Compound  Space group  Case  Functional  Result
cubic Ba2Ge  Fm-3m  -  DFT-r2SCAN  lattice constant a 8.011 Å; density 4.487 g/cm³; mean distance to the nearest neighbour 3.469 Å; mean distance from Ba to its 4 nearest neighbours 3.469 Å
cubic Ba2CrSbO6  Fm-3m  +0.75% (111) biaxial strain  DFT-HSE06  lattice constant a 8.068 Å; density 6.886 g/cm³; mean distance to the nearest neighbour 2.170 Å; shortest distance from Ba to its first shell of neighbours 2.842 Å; longest distance from Ba to its first shell of neighbours 2.863 Å; strain normal to the (111) plane -0.384 %
OsHI6  C2/m  at 2 GPa  r²SCAN+D3(BJ)  lattice constant a 6.660 Å; lattice constant b 11.36 Å; lattice constant c 6.498 Å; density 6.822 g/cm³; mean distance to the nearest neighbour 2.353 Å; mean distance from the I site to its first shell of neighbours 2.385 Å
cubic Sr3MgN  Pm-3m  -  DFT-r2SCAN  lattice constant a 5.359 Å; density 3.249 g/cm³; mean distance to the nearest neighbour 2.902 Å
BaB2SiS6  P1  -  DFT-r2SCAN  lattice constant a 5.795 Å; lattice constant b 5.922 Å; lattice constant c 5.997 Å; density 3.255 g/cm³; mean distance to the nearest neighbour 2.089 Å
monoclinic LaLuY2O6  Pm  [100] axis strained uniaxially by -1%  DFT-r2SCAN  lattice constant a 5.810 Å; lattice constant b 3.676 Å; lattice constant c 6.547 Å; density 6.979 g/cm³; mean distance to the nearest neighbour 2.259 Å; shortest distance from Y to its first shell of neighbours 2.174 Å
tetragonal K2AgSbO4  I-4  -1% (001) biaxial strain  DFT-r2SCAN  lattice constant a 6.279 Å; lattice constant c 7.356 Å; density 4.258 g/cm³; mean distance to the nearest neighbour 2.174 Å; shortest distance from Sb to its first shell of neighbours 1.889 Å; longest distance from Sb to its first shell of neighbours 1.889 Å
orthorhombic Si4C3Ge  Pmm2  at 6 GPa  DFT-r2SCAN  lattice constant a 3.079 Å; lattice constant b 6.689 Å; lattice constant c 4.625 Å; density 3.853 g/cm³; mean distance to the nearest neighbour 1.938 Å; shortest distance from Ge to its first shell of neighbours 2.278 Å